Crystal & System & Functional & Remark & Vertical distance from cation layer 1 to cation layer 2, counted from the surface and averaged over the upper and lower faces [angstrom] \\
\hline
unsupported 3-cation-layer ZrO₂ (111) slab cleaved from the monoclinic P21/c phase & each surface carrying 4 added H₂O per 49 Å² & r2SCAN+rVV10 & not checked against measurements & 2.846 \\